With a fit to the RPA's screening (on r2SCAN's bands), we obtain for BaLu2Hf4S12 (C2/m) a screening wavenumber of 1.21 Å⁻¹.
Calculations on monoclinic Fe6O7 (C2) with r2SCAN+U+rVV10 yield a heat of formation of -1.47 eV/atom.
With the study of adsorption in HSE06+D4 (starting from r2SCAN's structures), we obtain for the (001) surface plane of tetragonal Sc2BC2 (I4/mmm) a ΔE_ads of H (HSE06-D4) of -0.22 eV.
Calculations on NiPt2B (Pnma) with r2SCAN yield a heat of formation of -0.17 eV/atom.